First-principles data

crystal  space group  case  method  remark  result
wurtzite ZnO  P63mc  Ag on Zn's site next to Ga on Zn's site  DFT-HSE06  -  M_tot (q = +1) 1 μ_B; M_tot (q = 0) 0 μ_B
GaAs0.964N0.036  F-43m  random alloy  DFT-r2SCAN  -  heat of formation -0.4 eV atom⁻¹
HgAu₂S₂  C2/m, #12  -  r²SCAN+rVV10  -  layer exfoliation energy 28.2 meV/Å^2; E_exf 240 meV atom⁻¹; depth of the monolayer valence band maximum below the vacuum level 5.97 eV
MgCrO₄  Cmcm, #63  iron atom occupying a magnesium lattice site  r²SCAN with HSE06 band edges  further charges may be stable  E_ZPL (hole capture, initial charge 0) 2.44 eV; reorganisation energy λ for hole capture by a centre of charge 0 0.38 eV; mean phonon energy of the q → q + 1 hole-capture transition with q = 0 95 meV; lower bound to the Huang-Rhys S factor for hole capture at a centre in charge state 0 4.0; classical hole capture barrier (q = 0) 2.80 eV; peak emission energy E_em for hole capture at charge 0 (if radiative) 2.06 eV
(1 0 0)-oriented MgPd₅As surface  P4/mmm, #123  a half-occupied layer of MgPd₂ termination above Pd₃As  DFT-r2SCAN  -  isotropic part of the surface stress tensor (positive for tension) 1.0 N/m
(1 0 0)-oriented MnC₂O₄·2H₂O surface  C2/c, #15  H termination above O  r²SCAN+U+rVV10  -  isotropic part of the surface stress tensor (positive for tension) 0.1 N/m
luzonite Ga₃AlAs₄  P4̄3m, #215  gallium interstitial, at the chemical potential limit most favorable to the defect  r²SCAN with HSE06 band edges  further charges may be stable  formation energy for E_F in the middle of the band gap 2.65 eV
(1 1 2)-oriented K₂Na(NH₂)₃ surface  P4₂/m, #84  2 H (out of NH₄) termination above a half-occupied layer of K, NH₂ (out of NH₄) and N, from the bulk band edges  DFT-HSE06  -  ionisation energy 4.4 eV
Nb₂Pd₃Se₈  Pbam, #55  niobium-on-palladium antisite, Wyckoff position 4g (0.14, 0.28, 0)  DFT-HSE06  -  (0/+) defect level above the top of the valence band 0.88 eV; (0/+) defect level below the bottom of the conduction band 0.13 eV
15R-ZnS  -  zinc-on-sulfur antisite, Wyckoff 3a (0, 0, 0.32), at the chemical potential limit that most favors the defect  r²SCAN with HSE06 band edges  further charges may be stable  formation energy for E_F in the middle of the band gap 2.93 eV
Cd0.625Zn0.375GeAs2  I-42d  random alloy  DFT-HSE06  -  computed bowing parameter b of the energy gap 0.18 eV
(1 0 1)-oriented Ba₂NiF₆ surface  I4/mmm, #139  a half-occupied layer of F termination above Ba  r²SCAN+U  -  outward relaxation of surface F atoms relative to the slab center -0.17 Å
(0 0 1)-oriented CuBS₂ surface  P2₁, #4  CuS termination above B, from the bulk band edges  DFT-r2SCAN  -  ionisation energy 5.3 eV
Sr2Cu2ZrSe5  C2/m  (31-1) surface, ending in Cu over SrSe, from the bulk band edges  DFT-r2SCAN  -  EA 3.9 eV
(0 0 1)-oriented Ag₃AsSe₄ surface  I4̄2m, #121  a half-occupied layer of Ag termination above 2 Se  r²SCAN+rVV10  -  surface energy 0.3 J/m²
SrPtGe  P2₁3, #198  Ge–Pt antisite pair, charge: 0  DFT-r2SCAN  -  defect formation energy E_form of a closely spaced antisite pair 2.00 eV